DFT results

compound & symmetry & method & result \\
\hline
YScSb2 & P4/mmm & r2SCAN+rVV10 & ΔH_f -1.2 eV atom⁻¹ \\
YSc2PtGa3Ge2 & Amm2 & DFT-r2SCAN & Y-4d N(E_F) per eV per Y atom 0.54; Sc-3d N(E_F) per eV per Sc atom 0.71; Pt-5d N(E_F) per eV per Pt atom 0.31; Ga-4s N(E_F) per eV per Ga atom 0.096; Ga-4p N(E_F) per eV per Ga atom 0.23; Ge-4s N(E_F) per eV per Ge atom 0.062 \\